When atomic Cl adsorbed on α-quartz SiO2(0001) with 9.7 F per nm² (θ = 0.70 nm⁻²) is calculated with rev-vdW-DF2//r2SCAN+rVV10 (remark: not checked against measurements), the E_ads (negative for stable adsorption) is -0.14 eV and the adsorption energy relative to ½ Cl₂ is 1.27 eV.
We ran RPA@PBEsol//r2SCAN+rVV10 on PH3 adsorbed on fluorinated monoclinic HfO2(-111), with 18.3 F per nm² (coverage 0.76 per nm², intact) (remark: not checked against measurements; the surface is metastable, as it has a lower form; a bond of the surface opens) and found that its E_ads (negative for stable adsorption) is -0.62 eV.